First-principles data

r²SCAN predicts that Y3Pd2Sn4 (C2/m, no. 12) has a ⟨ε2^inter⟩ (800–2500 nm) of 25.
r²SCAN gives Zr6CoSb2 (P-62m, no. 189) a ⟨ε2^inter⟩ (800–2500 nm) of 34.
r²SCAN gives MgZrRuRh (P4mm, no. 99) a ⟨ε2^inter⟩ (800–2500 nm) of 31.
r²SCAN gives Ti5Zn4Ga (P4/mmm, no. 123) a ⟨ε2^inter⟩ (800–2500 nm) of 28.
r²SCAN+rVV10 predicts that BaAg2ScSe4 (I222, no. 23) has a ⟨ε2^inter⟩ (800–2500 nm) of 4.3.
r²SCAN gives Ti5TaRu6 (Immm, no. 71) a ⟨ε2^inter⟩ (800–2500 nm) of 22.
r²SCAN predicts that YbYAgS3 (C2/m, no. 12) has a ⟨ε2^inter⟩ (800–2500 nm) of 4.0.
r²SCAN gives La2MgRu2 (C2/c, no. 15) a ⟨ε2^inter⟩ (800–2500 nm) of 33.